Calculations on Sn4As3 (space group No. 166) with BLYP (remark: the same as without the splitting, since it is a metal in BLYP) yield a top Γ-point phonon frequency ν_max with the long-range dipole-dipole (LO-TO) correction of 158 1/cm.